compound, space group, case, method, remark, result
Ag3Cu3Sn2, "Pmm2, orthorhombic", +2% (001) biaxial strain, DFT-r2SCAN, -, DOS within ~0.2 eV of EF 0.254 states/eV per atom; mean in-plane stress σ∥ (positive = tensile) 2.093 GPa
WSTe, Pm, -2% uniaxial strain along [010], r2SCAN+D3(BJ), -, maximum first-shell bond length around tungsten 2.905 Å; mean transverse strain ε_trans 0.609 %
ordered Mg0.5Cd0.5Cl2, -, 2D form, PBE0, -, ionization potential (IP) 9.2 eV
Ag5CdGe2, "Pmm2, orthorhombic", -, DFT-r2SCAN, -, DOS within ~0.2 eV of EF 0.250 states/eV per atom
HfMoO5, "C2/m, monoclinic", "ordered, space group Cm, 86% unlike pairs", WC, doubtful: it includes the strain energy of another functional's geometry, ΔE relative to the Pm configuration -65.53 meV per atom
bismuth niobate, "Cmmm, orthorhombic", -, MACE-MPA-0 (machine-learned potential), -, lowest optical phonon frequency at Γ (imaginary shown as negative) -175.0 cm-1
ordered Ga0.25Al0.75N, "Cm, monoclinic", -2.25% (001) biaxial strain, DFT-PBEsol, -, maximum first-shell bond length around nitrogen 1.933 Å; strain perpendicular to the (001) plane 1.587 %
SnGeSeTe, -, "2D form, uniaxial Δa/a0 = +3% at fixed transverse dimensions, with a the shortest lattice vector", HSE06@PBE, doubtful, EA 3.9 eV
ScGa2AlO6, R3, -, HSEsol, -, computed minimum direct energy gap 5.435 eV
Mg4VN4, P-43m, -, PET-OMat-S (machine-learned potential), -, lowest optical phonon frequency at Γ (imaginary shown as negative) 165.9 cm-1
ordered AlSe0.5S0.5, "Pmn2_1, orthorhombic", uniaxial strain ∥ [001]: +1%, DFT-PBE, without LO-TO splitting, highest phonon wavenumber at q = 0 (without LO–TO splitting) 457 cm-1
Tl2BrCl, P4/mmm, -, DFT-PBEsol, -, second-order elastic constant C33 45.61 GPa; second-order elastic constant C44 10.79 GPa; Poisson's ratio (Hill) 0.323; longitudinal wave speed cL in a polycrystal 2.389 km/s; polycrystalline transverse sound velocity 1.222 km/s; Debye temperature from elastic constants 133.6 K